Simulation summary

Within r2SCAN+rVV10, perovskite BaZrO3 with 1 Al for Zr and 1 interstitial H in 8 formula units (lowest arrangement found, stress-free, space group Pm) (remark: not checked against measurements; its symmetry isn't settled) is found to have an effective coordination number (ECoN) of Zr of 5.9, a maximum Zr displacement from the ideal position of 0.13 Å, a mean Al–X distance (X = bonded atom) of 1.982 Å, a shortest Al–ligand distance of 1.874 Å, an effective coordination number (ECoN) of Al of 5.7 and a maximum Al displacement from the ideal position of 0.18 Å.